Computed values

Mg3IrO6 in P21/c, no. 14 was studied in r²SCAN, where its modulus of rigidity equals 82 GPa and its Young modulus equals 209 GPa. the (0001) rhombohedral dibismuth tritelluride surface in R-3m, no. 166 was studied in r2SCAN+rVV10, where its surface formation energy equals 0.1 J/m². HfTa2SiB2O12 in I41md, no. 109 was studied in HSE06, where its magnetization M equals 0.0 μB per atom. Ho2(SO4)3 in P2/c, no. 13 was studied in r2SCAN+rVV10, where its mean atomic volume equals 13 A^3/atom. NaCo2O4 in P21/m was studied in r2SCAN+U, where its formation energy equals -1.3 eV/atom. Within r2SCAN+rVV10, Sr2AuHg in Fm-3m is found to have a formation energy of -0.6 eV/atom. Within r2SCAN+rVV10, InHfSbS5 in P3m1, no. 156 is found to have a theoretical density of 4.90 g/cm³, a decomposition energy ΔEd (compound minus competing phases) of 104 meV per atom and an energy of cohesion of 4.36 eV/atom. Within r²SCAN, YTi3Mo2Fe12 in P-62m is found to have a modulus of rigidity of 83 GPa and a Young modulus of 209 GPa. Within r²SCAN, Zr2SbON3 in P-3m1, no. 164 is found to have a mean atomic volume of 18 A^3/atom. Sn3GeS4 in R3, no. 146 was studied in r2SCAN+rVV10, where its modulus of rigidity equals 8 GPa and its Young modulus equals 22 GPa. Within G0W0@r2SCAN, K8SrCaW4ReO20(AsO4) in P1, no. 1 (start: r²SCAN) is found to have a min. Eg^dir (G0W0, r2SCAN start) of 6.13 eV and an energy of the minimum direct gap above Eg in r²SCAN-based G₀W₀ of 0.00 eV. titanium oxynitrate in C2/m, no. 12 was studied in r2SCAN+rVV10, where its mean atomic volume equals 12 A^3/atom. VMn4FeC2 in P-1, no. 2 was studied in r²SCAN, where its theoretical density equals 6.97 g/cm³, its decomposition energy ΔEd (compound minus competing phases) equals 188 meV per atom, its energy of cohesion equals 4.70 eV/atom and its density of states at the Fermi energy equals 0.56 per eV per atom. Within r²SCAN, Co4Ni4Pd in I4/mmm, no. 139 is found to have a magnetic polarization J of 1.22 T, a spin polarization ratio at the Fermi energy (absolute value) of 71 % and an energetic preference for ferromagnetism over the lowest-lying alternative ordering of 101.8 meV per magnetic atom. Fe3CoB3 in Cmcm, no. 63 was studied in r²SCAN, where its theoretical density equals 7.14 g/cm³, its decomposition energy ΔEd (compound minus competing phases) equals 33 meV per atom, its energy of cohesion equals 5.56 eV/atom and its density of states at the Fermi energy equals 0.42 per eV per atom. Within r²SCAN, LiInF4 in P2/c, no. 13 is found to have a magnetization M of 0.0 μB per atom. Within DFT (HSE06), Ag2Co(SO4)F3 in P1, no. 1 (start: HSE06) is found to have an Eg (HSE06 starting point for G₀W₀) of 1.99 eV. Ru3Bi5 in R-3m, no. 166 was studied in r2SCAN+rVV10, where its formation energy equals 0.3 eV/atom. Within r2SCAN+rVV10, ScGaSb2 in P3m1, no. 156 is found to have a formation energy of -0.6 eV/atom. tin monocarbide in P-3m1, no. 164 was studied in r2SCAN+rVV10, where its formation energy equals 0.3 eV/atom. Within r²SCAN, BiRuO4 in C2/c, no. 15 is found to have a largest altermagnetic band splitting of 0.52 eV, a mean altermagnetic spin-splitting energy ⟨ΔE⟩ of 0.106 eV and an altermagnetic (AM) stabilisation energy ΔE = min(E_non-AM) − min(EAM) of 20.6 meV per magnetic atom. In the lab, MgGeO3 (phase not stated) shows a formation enthalpy of -1208.3 kJ/mol (298 K). magnesium metagermanate in C2221, no. 20 was studied in r²SCAN, where its formation energy equals -2.2 eV/atom. Ga7B3 in P21/m, no. 11 was studied in a learned potential, harmonic, on a structure that the potential relaxed and DFT didn't, where its wavenumber of the lowest-lying q = 0 optical phonon computed with an ML potential (negative for an unstable mode) equals 12 cm⁻¹, its highest Γ-point phonon frequency without LO-TO splitting (machine-learning potential) equals 1307 cm⁻¹, its lowest vibrational wavenumber among modes that double the unit cell (machine-learned force field, negative when imaginary) equals 6 cm⁻¹, its most negative phonon frequency (MLIP, 0 if no imaginary modes) equals 0 cm⁻¹, its MLIP maximum phonon frequency equals 1314 cm⁻¹ and its average vibrational frequency calculated with a machine-learned force field equals 305 cm⁻¹. Within r²SCAN, SrMgIn2O5 in Pnnm, no. 58 is found to have a formation energy of -2.4 eV/atom. CaPd5C3 in P3, no. 143 was studied in r²SCAN, where its mean atomic volume equals 14 A^3/atom. BaMnCrO6 in P21/m was studied in r2SCAN+U, where its theoretical density equals 4.13 g/cm³ and its decomposition energy ΔEd (compound minus competing phases) equals 70 meV per atom. RhOSe in Iba2 was studied in r2SCAN+rVV10, where its theoretical density equals 7.61 g/cm³, its decomposition energy ΔEd (compound minus competing phases) equals 89 meV per atom, its energy of cohesion equals 4.47 eV/atom and its density of states at the Fermi energy equals 0.56 per eV per atom. thallium bismuth diselenide in P63/mmc, no. 194 was studied in r2SCAN+rVV10, where its magnetization M equals 0.0 μB per atom. Within r²SCAN, Sc3O4 in P-3, no. 147 is found to have a theoretical density of 3.83 g/cm³, a decomposition energy ΔEd (compound minus competing phases) of 72 meV per atom, an energy of cohesion of 6.95 eV/atom and a density of states at the Fermi energy of 0.06 per eV per atom. MnFeAl2 in I4/mmm, no. 139 (double counting: fixed, bands: r2scan, kelvin: 600) was studied in r2SCAN+DMFT at 600 K with a fixed double counting, where its DMFT magnetic-ion character of the band-edge states (lesser of the two edge values, 0 if there is no gap or a broad band defines it) equals 0.00 %. the (112) sodium tetrahydridogallate surface in I41/a, no. 88 was studied in r²SCAN, where its surface formation energy equals 0.1 J/m². Ag2CdSnSe4 in P-42m, no. 111 was studied in r²SCAN, where its modulus of rigidity equals 13 GPa and its Young modulus equals 35 GPa.